crystal  space group  system  theory  work function Φ [eV]
Ti<sub>3</sub>CO<sub>2</sub>(010) surface  Fddd, no. 70  -  r2SCAN  2.50
TiVW<sub>2</sub>(013) surface  Immm, no. 71  -  r2SCAN  3.76
Ba<sub>4</sub>ZnO(110) surface  Cmcm, no. 63  -  r2SCAN  2.31
Ti<sub>4</sub>NbC<sub>4</sub>(31-2) surface  C2/m, no. 12  -  r2SCAN  3.80
LiBi(211) surface  P4/mmm, no. 123  -  r2SCAN+rVV10  3.77
SrMgIn2  Pnma  (001) surface  r2SCAN+rVV10  2.92
Sr2CaSi2N2  P21/m  (11-1) surface  r2SCAN  2.15
Fe<sub>7</sub>Pt<sub>6</sub>(01-12) surface  R-3m, no. 166  -  r2SCAN  4.75
MAB phase Mn<sub>2</sub>AlB<sub>2</sub>(010) surface  -  -  r2SCAN  3.99
Ba<sub>4</sub>LaO<sub>5</sub>(130) surface  I4, no. 79  -  r2SCAN+rVV10  2.78
La<sub>3</sub>Si<sub>2</sub>O(010) surface  C2/c, no. 15  -  r2SCAN  2.55
Tb<sub>6</sub>RhCd<sub>5</sub>(013) surface  Immm, no. 71  -  r2SCAN  3.10
TiFe  Pm-3m  (211) surface, no spin  r2SCAN  3.53
Sc<sub>2</sub>SbS(102) surface  Pnma, no. 62  -  r2SCAN  3.48
PdIn<sub>4</sub>(111) surface  P4/nbm, no. 125  -  r2SCAN+rVV10  4.04
PbTi<sub>3</sub>N<sub>2</sub>(10-12) surface  P6<sub>3</sub>/mmc, no. 194  -  r2SCAN  3.42